DFT results

AuHf₂ (I4/mmm) by PBEsol+SOC -> (1/ρ)(dρ/dT) at 300 K 0.34 % per K, resistivity ρ at T = 77 K 7.2 uOhm cm, lowest 8 nm nanowire resistivity among the three axes at 300 K 53 uOhm cm, current-weighted MFP at 300 K 7.6 nm, transport relaxation time τtr (Drude model, 300 K) 11 fs, electronic thermal conductivity from the Wiedemann–Franz law at 300 K 23 W/m·K